Calculated properties

Formula; System; Method; Remark; Result
titanium-doped 4H-SiC (P6_3mc) with [Ti_C] = 7.6×10²⁰ cm⁻³ (1.56% of that sublattice); periodic neutral impurity centers of C_1h symmetry, pseudo-cubic site with a first shell of 4 Si, pristine r2SCAN lattice vectors, non-SOC calculation; HSE06 on r2SCAN geometries; not checked against measurements; "computed second-lowest gap impurity band, mean position relative to the valence band maximum 1.83 eV; computed bottom of the second impurity band from the bottom of the gap, referenced to the valence band maximum 1.74 eV; computed top of the second-lowest impurity-state band lying in the gap relative to the valence band maximum 1.88 eV; filling of the second-lowest dopant-induced band in the gap 100 %; Ti site projection of the second-lowest in-gap defect band 48 %; percentage of the second-lowest in-gap impurity band on the neighbors of Ti 23 %"
heavily bismuth-doped GaN (P63mc, 2.78% of the nitrogen replaced, 1.2×10²¹ dopant atoms/cm³); periodic dopants in charge state q = 0, undoped lattice parameters from r2SCAN, w/o SOC; TASK on r2SCAN geometries; not checked against measurements; "computed second-lowest gap impurity band, mean position relative to the valence band maximum 1.43 eV; computed bottom of the second impurity band from the bottom of the gap, referenced to the valence band maximum 1.29 eV; computed top of the second-lowest impurity-state band lying in the gap relative to the valence band maximum 1.64 eV; filling of the second-lowest dopant-induced band in the gap 100 %; Bi site projection of the second-lowest in-gap defect band 34 %; percentage of the second-lowest in-gap impurity band on the neighbors of Bi 18 %"